Q: What does r2SCAN+rVV10 with HSE06 band edges give for Mn on Mo's site in 2H-MoSe2 (space group P63/mmc) (in the growth that favours it most, with chemical potentials relative to the elements of -1.79 eV for Mn and -1.88 eV for Mo) (remark: not checked against measurements)?
A: The formation energy with Fermi level at valence band top (charge 0) is 1.59 eV, the formation energy with Fermi level at valence band top (charge -1) is 2.44 eV and the formation energy with Fermi level at valence band top (charge -2) is 3.74 eV.

Q: What does a mean-field microkinetic model on rev-vdW-DF2 (worse than guessing on published processes) give for thermal ALD of CuAl2 on Al/Cu-terminated θ-CuAl2(101) from Cu(hfac)(cod), then Al(CH3)3 (doses: 10 Pa for 2 s then 100 Pa for 10 s, with 5 s purges, cod: 1,5-cyclooctadiene, hfac: hexafluoroacetylacetonate) (remark: this model missed its lab check; the precursor already loosens a ligand as it lands; the model has no sink for the precursor's carbon, so any that stays limits growth; saturation is unsure, as dense layers rebuild the surface; no growth of CuAl2, with solid C favoured; that may be false, as this functional puts deposition too far uphill; the co-reactant alone keeps depositing its own metal)?
A: The net Al growth per cycle (400 °C) is 0.00 atoms/nm² and the net Cu growth per cycle (400 °C) is 0.00 atoms/nm².

Task: estimate the rev-vdW-DF2 result for the band of the O-H stretch of hydrogen-bonded OH bonded to Si (the lower in wavenumber of 2 such; one mode per cell) at the reacting site after the step Sn-O-H* + HfCl4 → Sn-O-HfCl3* + HCl (earlier: SnCl4 binds at O-H and loses Cl as HCl, then H2O replaces the grafted group's Cl with OH, releasing HCl (three times)) on α-cristobalite SiO2(101) with 4.9 single silanols per nm² (1.6 nm² cell) (remark: the product may have lower forms).
Answer: mean length of the stretching bonds 0.983 Å

Task: estimate the r2SCAN+rVV10 result for the reaction Hf* + 4 Cl* + Hacnac(g) → Hf vacancy + HfCl3(acnac)(g) + HCl(g) (acnac = 4-iminopent-2-en-2-olate) at a top Hf atom (originally bonded to 4 O and 3 Cl) on chlorinated monoclinic HfO2(-111), with 9.2 Cl per nm² (1.31 nm² cell) (remark: this method missed its lab check on which materials etch; includes the strain of a crowded layer; may include a rearrangement of the surface).
Answer: overall reaction energy per atom removed 1.06 eV

Task: estimate the r2SCAN+rVV10//rev-vdW-DF2 result for adsorbed H2O on the Al/Cu-terminated (001) facet of the η2 phase of CuAl (lattice parameters a > c > b) (remark: the same calculation in rev-vdW-DF2 missed its lab check).
Answer: adsorption energy (negative if bound) -0.89 eV

Task: estimate the HSE06 on r2SCAN geometries result for boron on the silicon sublattice at the C-core 90° Shockley partial dislocation in silicon carbide (space group F-43m) (Burgers vector 1/6⟨112⟩, line along ⟨110⟩, glide plane (111), core structure: glide set, with the double-period reconstruction, one defect per 12.3 Å of line) (remark: not checked against measurements).
Answer: most stable charge state (at the core, Fermi level at mid-gap) 0.00 e, most stable charge state (in the bulk, Fermi level at mid-gap) -1 e, transition level above the bulk valence band (+1/0, at the core) 0.97 eV, transition level above the bulk valence band (0/-1, at the core) 1.36 eV and transition level above the bulk valence band (0/-1, in the bulk) 0.39 eV

Task: estimate the harmonic transition-state theory on r2SCAN+rVV10//rev-vdW-DF2 result for the reaction MoCp(CO)2(NO)* + O* → Mo(cyclo[CCHCHCHCH])(CO)2(NO)* + OH* on Mo(110) precovered with 4.6 O per nm² (1.75 nm² cell) (remark: the same calculation in rev-vdW-DF2 missed its lab check on clean surfaces' barriers; the barrier may be too high, as the path starts above the reactants' lowest state; may be too fast, as any rise to the separated fragments isn't counted).
Answer: log10 of the forward rate constant in s⁻¹ (200 °C, per site at unit coverages) -18.0, log10 of the forward rate constant in s⁻¹ (300 °C, per site at unit coverages) -12.5 and log10 of the forward rate constant in s⁻¹ (400 °C, per site at unit coverages) -8.6

Task: estimate the RPBE//rev-vdW-DF2 result for decomposition of adsorbed CH3C(CH)O to adsorbed CH3CO and adsorbed CH on the Pt(111) surface.
Answer: activation barrier from the adsorbed reactant 1.00 eV

Task: estimate the r2SCAN+rVV10 result for acetic acid adsorbed on bare anatase TiO2(001) (adsorbed without dissociation, 0.78/nm²) (remark: the real surface's reconstruction is left out; the surface is metastable, as it has a lower form; at best metastable, as a reacted form is lower in r2SCAN+rVV10; a bond of the surface opens).
Answer: shortest bond from adsorbate O to surface Ti 1.79 Å, shortest bond from adsorbate C to surface O 1.41 Å, shortest hydrogen bond (O-H···O, from the adsorbate's H to the acceptor) 1.85 Å, largest change in C-O bond length on adsorption 0.196 Å, largest change in C-C bond length on adsorption 0.016 Å and largest change in O-H bond length on adsorption 0.012 Å

Q: What does r2SCAN+rVV10 give for an unsupported 6-cation-layer Hf0.5Zr0.5O2 (001) slab cleaved from the tetragonal P42/nmc phase (Miller indices referred to a 3.6 × 3.6 × 5.2 Å cell, alternating Hf and Zr planes, 2 HF adsorbed per 26 Å² cell on each surface) (remark: not checked against measurements; the bare film is only metastable; it may have no barrier to the lower form; only metastable)?
A: The energy change from the bare film (per HF taken up, negative if favorable) is -1.809 eV.

Task: estimate the HSE06 on r2SCAN geometries result for interstitial Cu at the Ga core of the Lomer edge dislocation in GaAs (space group F-43m) (Burgers vector 1/2⟨110⟩, line along ⟨110⟩, glide plane (001), core structure: 5/7 ring, one defect per 16.0 Å of line) (remark: the same calculation in r2SCAN missed its lab check in Si; includes the potential of a charged line, which depends on the cell; the crystal between the cell's cores is strongly sheared).
Answer: binding energy to the dislocation (positive if they attract, Fermi level 0.28 eV above the valence band) 0.81 eV and binding energy to the dislocation (positive if they attract, Fermi level 0.69 eV above the valence band) 0.81 eV

Q: What does HISS give for the SiO2/4H-SiC(11-20) interface with one nearby Si atom replaced by C (on the 4H-SiC side, 2.3 Å from interface 1, site with 4 C nearest neighbors) (remark: one site in one model; shallow levels aren't counted)?
A: The stable charge with the Fermi level at the VBM of 4H-SiC is 1 e and the stable charge with the Fermi level at the CBM of 4H-SiC is 0.00 e.